With PBE, we obtain for Ga2In2P3Sb (space group Fmm2) (remark: doubtful: it includes the strain energy of another functional's geometry) a ΔH_f of -0.23 eV/atom.
Calculations on ordered Mg0.5Zn0.5O (space group R3m) with AM05 (remark: doubtful: it includes the strain energy of another functional's geometry) yield a ΔH_f of -1.97 eV/atom.
Calculations on Al4BaGe4Zr (space group P2/m) with PBEsol (remark: doubtful: it includes the strain energy of another functional's geometry) yield a ΔH_f of -0.28 eV/atom.
With PBE+D3(BJ), we obtain for Cd2HgS8Zn5 (space group Pm) a ΔH_f of -0.83 eV/atom.
With TPSS, we obtain for TiVSiGe (space group Cm) (remark: doubtful: it includes the strain energy of another functional's geometry) a ΔH_f of -0.41 eV/atom.
Calculations on WCrO6 (space group Pmma) with PBEsol yield a ΔH_f of -1.78 eV/atom.
Calculations on AsGaIn2P2 (space group Imm2) with LDA yield a ΔH_f of -0.26 eV/atom.
With PBE, we obtain for Co4NiY (space group Cmmm) (remark: doubtful: it includes the strain energy of another functional's geometry) a ΔH_f of -0.13 eV/atom.
Calculations on As3BrI2Nb3 (space group Cm) with LDA (remark: doubtful: it includes the strain energy of another functional's geometry) yield a ΔH_f of -0.41 eV/atom.
With r2SCAN+rVV10, we obtain for Y2AlGa3N6 (space group P1) (remark: doubtful: it includes the strain energy of another functional's geometry) a ΔH_f of -1.24 eV/atom.
With LDA, we obtain for Bi3SbTe6 (space group Pm) (remark: doubtful: it includes the strain energy of another functional's geometry) a ΔH_f of -0.17 eV/atom.
With PBE, we obtain for monoclinic GaInO3 (space group C2/m) a ΔH_f of -1.61 eV/atom.